Simulation summary

## Cs₂YbI₂Cl₂ (space group I4/mmm, tetragonal)
r²SCAN+rVV10 results
magnetic moment: 0.0 μB/atom